Computed values

rev-vdW-DF2//r²SCAN+rVV10 predicts that the reaction O-H* + Ru(tmm)(CO)3 → O-Ru(CO)3(tmm·H)* (Ru(tmm)(CO)3 = tricarbonyl(trimethylenemethane)ruthenium) at a full inhibitor layer of methanesulfonic acid (bound by MeSO3H + OH* → CH3SO3* + H2O; 0.7 per nm²) on methylated amorphous SiO2 (a model of SiOCH), with 2.8 Si-CH3 and 1.4 OH per nm² (1.45 nm² cell) (remark: not checked against measurements; one patch of a glass that a learned potential made; the slab may have a lower form) has an E_TS − E(separated reactants) of 2.01 eV, a reaction barrier from the adsorbed state of 2.42 eV, a change in transition-state energy due to the inhibitor (inhibited − uninhibited, most favorable site on each) of 1.54 eV and a ΔE_rxn (separated reactants → adsorbed products) of 1.05 eV. HSE06-D3(BJ)//r²SCAN+rVV10 predicts that the reaction O-H* + MoO2Cl2 → O-MoO2Cl* + HCl on a-Ta2O5 slab with 4.7 surface OH per nm² (1.27 nm² surface unit cell) (remark: r2SCAN+rVV10 missed its lab check on barriers; a higher saddle may lie on the way; a lower path may exist; a proton moves first, over the path's highest saddle; one patch of a glass that a learned potential made; other bonds change too; the slab has a lower form) has a transition-state energy (relative to the separated reactants, after a proton's move) of -1.38 eV. r²SCAN+rVV10 predicts that the reaction O-H* + MoO2Cl2 → O-MoO2Cl* + HCl at a full inhibitor layer of butanethiol (bound by BuSH + OH* → C4H9S* + H2O; 3.3 per nm²) on a-HfO2 slab with 6.7 surface OH per nm² (1.19 nm² surface unit cell) (remark: not checked against measurements; one patch of a glass that a learned potential made; the top may be a constrained point on the way into the layer) has an E_TS − E(separated reactants) of -0.27 eV and a change in transition-state energy due to the inhibitor (inhibited − uninhibited, most favorable site on each) of 0.84 eV. HSE06-D3(BJ)//r²SCAN+rVV10 predicts that the reaction MoCl5 → MoCl4* + Cl* at a full inhibitor layer of dichlorodimethylsilane (bound by SiMe2Cl2 + H* → SiC2H6Cl* + HCl; 3.6 per nm²), less one molecule per cell, on a-Al2O3 slab with 7.2 surface OH per nm² (1.11 nm² surface unit cell) (remark: not checked against measurements; one patch of a glass that a learned potential made; the slab has a lower form) has an E_TS − E(separated reactants) of 0.50 eV, a reaction barrier from the adsorbed state of 1.36 eV and a change in transition-state energy due to the inhibitor (inhibited − uninhibited, most favorable site on each) of 2.46 eV.